Relaxed structures from a DFT study of the aqueous half-reaction [Cu(C7H4O3)(H2O)4] + e⁻ ⇌ [Cu(C7H5O3)(OH)]⁻ + 3 H2O; ligand, in any protonation state: salicylate

They can include metastable forms and fragments. Learned potentials proposed many of the starting structures.

A dissolved species (7 C, 1 Cu, 6 H and 4 O atoms, charge -1, singlet), relaxed in B3LYP-D4 in a continuum of water:
18
pbc="F F F"
Cu 1.542 0.553 -3.545
O -1.099 1.998 1.061
C -0.801 0.692 1.234
C -1.194 0.064 2.427
C -0.902 -1.281 2.637
C -0.214 -2.024 1.665
C 0.175 -1.404 0.482
C -0.107 -0.047 0.242
C 0.312 0.615 -1.027
O 0.04 1.836 -1.202
O 0.933 -0.099 -1.888
H -1.728 0.651 3.178
H -1.213 -1.757 3.57
H 0.013 -3.079 1.835
H 0.71 -1.967 -0.285
O 2.19 1.029 -5.206
H 2.076 1.982 -5.337
H -0.733 2.239 0.158

A dissolved species (7 C, 1 Cu, 6 H and 4 O atoms, charge -1, singlet), relaxed in B3LYP-D4 in a continuum of water:
18
pbc="F F F"
Cu 3.446 -1.265 -1.291
O -0.434 -0.441 2.517
C -0.951 0.086 1.386
C -2.231 0.66 1.435
C -2.793 1.21 0.287
C -2.092 1.2 -0.93
C -0.823 0.632 -0.98
C -0.23 0.068 0.165
C 1.129 -0.542 0.107
O 1.734 -0.532 -1.021
O 1.625 -1.04 1.156
H -2.769 0.663 2.386
H -3.791 1.653 0.338
H -2.538 1.633 -1.828
H -0.264 0.616 -1.917
O 5.118 -1.987 -1.579
H 5.394 -1.819 -2.492
H 0.471 -0.793 2.261

A dissolved species with 12 outer waters (7 C, 1 Cu, 30 H and 16 O atoms, charge -1, singlet), relaxed in B3LYP-D4 in a continuum of water:
54
pbc="F F F"
Cu 0.67 0.685 -2.797
O -2.41 1.804 1.507
C -3.235 2.053 0.462
C -4.561 2.422 0.73
C -5.434 2.688 -0.322
C -5.003 2.593 -1.654
C -3.69 2.223 -1.921
C -2.785 1.946 -0.879
C -1.392 1.524 -1.171
O -1.03 1.398 -2.385
O -0.617 1.279 -0.193
H -4.886 2.495 1.769
H -6.466 2.976 -0.101
H -5.693 2.804 -2.474
H -3.339 2.138 -2.951
O 2.339 -0.042 -3.156
H 2.553 -0.033 -4.1
H -1.521 1.578 1.102
O -2.429 -0.807 2.69
H -1.672 -0.72 3.325
H -2.563 0.099 2.345
O 5.924 -0.518 -0.643
H 6.746 -0.094 -0.933
H 5.197 0.114 -0.905
O 3.911 1.138 -1.326
H 3.396 0.729 -2.076
H 3.271 1.114 -0.577
O 1.863 -1.878 0.677
H 0.878 -1.881 0.66
H 2.132 -2.086 -0.252
O 0.909 -4.253 -2.953
H 1.228 -4.464 -3.842
H 1.551 -3.58 -2.61
O -0.221 -0.569 4.27
H 0.245 0.219 3.889
H -0.384 -0.341 5.198
O 2.6 -2.374 -1.925
H 2.514 -1.508 -2.426
H 3.561 -2.595 -1.936
O 1.032 1.584 3.143
H 0.363 2.257 2.948
H 1.402 1.331 2.259
O 5.318 -2.896 -1.822
H 5.609 -2.032 -1.43
H 5.724 -2.923 -2.702
O -4.766 -1.588 3.93
H -4.941 -0.933 4.621
H -3.923 -1.289 3.51
O -0.884 -1.521 0.45
H -0.751 -0.603 0.142
H -1.441 -1.405 1.253
O 1.973 0.848 0.669
H 1.998 -0.144 0.71
H 1.128 1.038 0.204
